| compound | symmetry | case | theory | remark | relative energy taking the P-4m2 atomic ordering with 22% unlike-species pairs as zero [meV per atom] |
|---|---|---|---|---|---|
| tetragonal Hg$_{3}$S$_{2}$Se | P-4m2 | P-4m2 order with 44% unlike pairs | Stillinger-Weber (force field) | - | -0.183 |
| tetragonal ordered Ga$_{0.5}$Al$_{0.5}$Sb | P-4m2 | P-4m2 order with 67% unlike pairs | DFT (LDA) | doubtful: it includes the strain energy of another functional's geometry | 2.569 |